First-principles data

GGA-PBEsol run on sodium gold gallium fluoride Na₂AuGaF₆ (C2/m), biaxial ε∥ = -0.5%, (100) plane finished: electron effective mass = 0.83 electron masses
PBEsol+SOC run on Fe-Co-Ni compound FeCo₂Ni₉ (P4/mmm), 8 GPa finished: magnetic moment = 0.94 μB per atom
PET-OMAD-S (machine-learned potential) run on AlSi4Mo5 (P4/mmm) (remark: without LO-TO splitting) finished: highest zone-center phonon = 325 cm⁻¹
r²SCAN run on Al₃InN₃Sb (Cm) finished: volume = 16.0 Å³ per atom
PBEsol+D3 run on RbGeCl3 (R-3) (remark: doubtful: it includes the strain energy of another functional's geometry) finished: formation energy = -1.49 eV per atom
DFT-LDA run on bismuth indium iron oxide BiIn₂FeO₆ (R3) (remark: not the ground state) finished: magnetic moment = 0.50 μB per atom
HSE run on La-Pb compound La₃Pb₄ (Immm) finished: theoretical band gap = 0.00 eV
HSE run on Ge₃La₄Se₃Y₂ (C2/m) finished: theoretical band gap = 0.00 eV
r²SCAN run on Hf2Ti2Cr3N7 (R3m), at 6 GPa (remark: doubtful) finished: magnetic moment = 0.43 μB per atom
PET-OMat-S (machine-learned potential) run on HgSe₇TeZn₇ (P3m1), +2% uniaxial deformation along [0001] finished: volume = 25.5 Å³ per atom
GGA-PBEsol run on strontium lanthanum iron oxide SrLaFe₂O₅ (P4/mmm) finished: density of states within about 0.2 eV of the Fermi level = 0.390 states/eV per atom, spin polarisation near the Fermi level = -28.21 %, shear modulus (Hill average) = 71.41 GPa, Young's modulus (Hill average) = 180.9 GPa, elastic constant C11 = 248.4 GPa, elastic constant C12 = 106.5 GPa
r2SCAN+D3(BJ) run on vanadium tin selenide VSn₄Se₁₀ (P-3m1) finished: formation energy = -0.49 eV per atom